First-principles data

With r2SCAN, we obtain for PtAu3 (space group Pmmm) a DOS within ~0.2 eV of E_F of 0.341 states/eV per atom, a mean Fermi velocity ⟨v_F⟩ of 8.245 10⁵ m/s, an orientationally averaged unscreened plasma frequency of 6.672 eV and a direction-averaged ρλ of 11.16 10⁻¹⁶ Ω m².
Calculations on Li2Pd3Zn (space group P4/mmm) with PBEsol yield a DOS within ~0.2 eV of E_F of 0.197 states/eV per atom, a Voigt–Reuss–Hill shear modulus of 48.13 GPa, a Hill-averaged Young's modulus of 125.2 GPa, a C11 of 147.3 GPa, a C12 of 86.99 GPa and a C13 of 81.48 GPa.
Calculations on Pt2AuMg3 (space group P4/mmm) (at 3 GPa) with r2SCAN+SOC yield a DOS within ~0.2 eV of E_F of 0.229 states/eV per atom.
With r2SCAN, we obtain for Cs2KPdCl5F (space group Cm) (on the lattice of Rb2KPdCl5F) (remark: doubtful: the average over energy may be far from the value at the Fermi level itself, and can even change the other way) a DOS within ~0.2 eV of E_F of 0.516 states/eV per atom.
Calculations on Y4SbS3 (space group Cmmm) with r2SCAN yield a DOS within ~0.2 eV of E_F of 0.371 states/eV per atom.
With HSE06, we obtain for NbPdGe (space group I4mm) a DOS within ~0.2 eV of E_F of 0.495 states/eV per atom and a mean Fermi velocity ⟨v_F⟩ of 4.573 10⁵ m/s.
In experiments on unstrained Ag (Fm-3m), the plasma energy is 9.02 eV (Drude fit to optical data), the plasma energy is 9.2 eV (Drude plasma energy) and the plasma energy is 9 eV. Calculations on Ag (metallic silver) ((111) plane strained biaxially by +3%, remaining dimensions unchanged) with LAK yield a DOS within ~0.2 eV of E_F of 0.281 states/eV per atom, a mean Fermi velocity ⟨v_F⟩ of 14.42 10⁵ m/s, an orientationally averaged unscreened plasma frequency of 8.762 eV, an in-plane Drude plasma frequency of 8.746 eV, a free-carrier plasma energy in the c direction of 8.794 eV and a direction-averaged ρλ of 9.443 10⁻¹⁶ Ω m².
With HSE06, we obtain for SrAgSi (space group I-4m2) a DOS within ~0.2 eV of E_F of 0.563 states/eV per atom.
With MN15-L, we obtain for Ta2Se (space group P4/nmm) (-2.4% uniaxial strain along [110]) a DOS within ~0.2 eV of E_F of 0.627 states/eV per atom.
With PBEsol, we obtain for AuInAg2 (space group P4mm) (keeping the AuInSn2 lattice) a DOS within ~0.2 eV of E_F of 0.361 states/eV per atom.
Calculations on MoCo4 (space group I4/m) with LDA yield a DOS within ~0.2 eV of E_F of 1.467 states/eV per atom, a spin polarisation in the vicinity of the Fermi level of -15.85 % and a maximum site-projected spin moment of 0.837 μB.
Calculations on Ta2W2Cu (space group C2/m) (keeping the Ta2W2Mo lattice) with PBEsol yield a DOS within ~0.2 eV of E_F of 0.896 states/eV per atom.
Calculations on Sr2Pt2Cd (space group Immm) with HSE06 yield a DOS within ~0.2 eV of E_F of 0.377 states/eV per atom.
With r2SCAN, we obtain for VIr2Rh (space group P4/mmm) (ε_biax = -2% in the (110) plane) a DOS within ~0.2 eV of E_F of 0.466 states/eV per atom, a mean Fermi velocity ⟨v_F⟩ of 5.442 10⁵ m/s, an E_strain of 25.52 meV atom⁻¹ and an average in-plane normal stress (+ tensile, − compressive) of -15.46 GPa.
With r2SCAN, we obtain for Y2PTe (space group R-3m) a DOS within ~0.2 eV of E_F of 0.367 states/eV per atom, a mean Fermi velocity ⟨v_F⟩ of 6.025 10⁵ m/s, an orientationally averaged unscreened plasma frequency of 3.881 eV, an in-plane Drude plasma frequency of 4.378 eV, a free-carrier plasma energy in the c direction of 2.617 eV and a direction-averaged ρλ of 20.87 10⁻¹⁶ Ω m².
Calculations on Mo3Al2Cu3 (space group P-4m2) with rev-vdW-DF2 yield a DOS within ~0.2 eV of E_F of 0.621 states/eV per atom.